Calculated properties

splitting of Ru(PF3)5* into Ru(PF3)4* and PF3* on the (0001) face of ruthenium with preadsorbed nitrogen at 3.8 × 10¹⁴ cm⁻², simulation cell of 1.59 nm² in the surface plane; harmonic transition-state theory on rev-vdW-DF2 (remark: this method missed its lab check on clean surfaces' barriers; the barrier may be too high, as the path starts above the reactants' lowest state; further bonds break past the saddle); 200 °C forward rate constant, log10(k/s⁻¹) 1.2; 300 °C forward rate constant, log10(k/s⁻¹) 3.2; 400 °C forward rate constant, log10(k/s⁻¹) 4.6; log10 of the reactive uptake coefficient at 300 °C, excluding site blocking by the layer -9.9
the reaction CH3NC* → CH2NC* + H* on Si-terminated MnP-type RhSi(011) (axes b < a < c); harmonic transition-state theory on optB88-vdW//rev-vdW-DF2 (remark: the same calculation in rev-vdW-DF2 missed its lab check on barriers); 200 °C forward rate constant, log10(k/s⁻¹) 1.1; 300 °C forward rate constant, log10(k/s⁻¹) 3.2; 400 °C forward rate constant, log10(k/s⁻¹) 4.7; log10 k_b (s⁻¹ per site, unit coverages) at 300 °C 3.5